Simulation summary

Task: estimate the EAM (force field) result for ZrTi2Fe3 (P4/mmm).
Answer: frequency of the lowest Γ-point optical mode (negative values denote imaginary frequencies) 118.8 cm⁻¹

Q: What does HSE06 give for a vanadium atom occupying a Sn lattice site in SnAg₂BeS₄ (I4̄) (1/4 substitution) (remark: doubtful: it includes the strain energy of another functional's geometry)?
A: The substitution energy E_sub is -1.31 eV.

Q: What does r2SCAN give for a vanadium atom occupying a Hf lattice site in Ta₄ZrHf (F4̄3m) (1/4 substitution)?
A: The unit-cell parameter a is 7.829 angstrom, the average distance from the dopant site to its 16 nearest neighbors is 3.310 angstrom and the change in cell volume per atom is -0.209 %.

Task: estimate the r2SCAN result for GaScY₂N₄ (C2/m).
Answer: E_form -1.46 eV/atom

Q: What does LDA give for the (001) surface plane of Ag₂K₂GeS₄ (Fddd) (5.2 Å thick film) (remark: doubtful: it includes the strain energy of another functional's geometry)?
A: The surface energy is 0.32 J m-2.

Task: estimate the PBEsol+DMFT result for the neutral Pt vacancy (V_Pt) (next to 4 Cr and 8 Pt) in GaPt₆Cr (P4/mmm) (32 atoms/cell).
Answer: largest long-lived d-shell local moment in the paramagnetic state 3.402 μB and maximum equal-time d-shell moment 3.677 μB

Q: What does PBEsol give for a Sn atom occupying a Ta lattice site (Sn_Ta) in Ta₂Ti₂C₃ (P1̄) (1/8 substitution)?
A: The substitution energy E_sub is 5.05 eV.

Task: estimate the HSE06 result for the neutral Au self-interstitial (Auᵢ) in BiIn₇Au₄ (P4̄3m) (24-atom supercell, referenced to the pure elements) (remark: doubtful: it includes the strain energy of another functional's geometry).
Answer: formation energy 0.88 eV

Q: What does PBEsol give for the (100) surface of La2Ni2Sn (P4/mbm) (11.2 Å film)?
A: The surface energy is 1.20 J m-2.

Task: estimate the SCAN+rVV10 result for MoTa₂O₆ (P4₂/mnm) (remark: doubtful: it includes the strain energy of another functional's geometry).
Answer: E_form -2.65 eV/atom

Q: What does HISS give for As substituting for Te (site 4 of 4) in a sheet of ZrTiSe2Te2 (1 in 12)?
A: The near-Fermi-level density of states (DOS, window half-width ≈ 0.4 eV) is 0.086 states/eV per atom.

Q: What does HSE06 give for the (010) surface of ScO2 (C2/m) (10.1 Å film)?
A: The surface energy is 1.45 J m-2.

Task: estimate the PET-OMat-S (machine-learned potential) result for InVF₃ (C2/m).
Answer: average volume per atom 20.0 Å³/atom

Task: estimate the v2-sregTM result for SnGe2N4 (Fd-3m).
Answer: CBM effective mass 0.15 mₑ

Task: estimate the r2SCAN result for MnY₂MgB (P4/mmm) (remark: doubtful: the average over energy may be far from the value at the Fermi level itself, and can even change the other way).
Answer: near-Fermi-level density of states (DOS, window half-width ≈ 0.4 eV) 0.433 states/eV per atom

Task: estimate the SevenNet-l3i5+D3(BJ) (machine-learned potential) result for Mg₃Ca₂SrO₆ (C2/m).
Answer: average volume per atom 12.2 Å³/atom

Q: What does AM05 give for Sn₈Si₇C (P1)?
A: The near-Fermi-level density of states (DOS, window half-width ≈ 0.4 eV) is 0.162 states/eV per atom.

Q: What does SCAN+rVV10 give for MoZrHfS₆ (P312)?
A: The near-Fermi-level density of states (DOS, window half-width ≈ 0.4 eV) is 0.635 states/eV per atom.

Q: What does HSE06 give for the (100) surface plane of HfBa₂Se₄ (I4/mmm) (5.1 Å thick film)?
A: The calculated band gap E_g is 2.46 eV.

Task: estimate the MACE-MPA-0 (machine-learned potential) result for Fe₄MoNb₃Ti₄ (P2/m).
Answer: E_form -0.02 eV/atom

Task: estimate the PBEsol+SOC result for a Cd atom occupying an In lattice site (Cd_In) in InPt₂S₃ (P3̄m1) (x_Cd = 25%).
Answer: near-Fermi-level density of states (DOS, window half-width ≈ 0.4 eV) 0.254 states/eV per atom

Q: What does WC give for ZrCo2Al (Pm-3m) (remark: doubtful: it includes the strain energy of another functional's geometry)?
A: The E_form is -0.43 eV/atom.

Q: What does BEEF-vdW give for a neutral Cu vacancy (site 5 of 6) in Ag5Cu6Al (Cm) (36-atom cell)?
A: The near-Fermi-level density of states (DOS, window half-width ≈ 0.4 eV) is 0.289 states/eV per atom.

Task: estimate the r2SCAN+rVV10 result for Cu₂ScYO₄ (P3̄m1) (remark: doubtful).
Answer: hole effective mass (harmonic mean over directions) 4.661 mₑ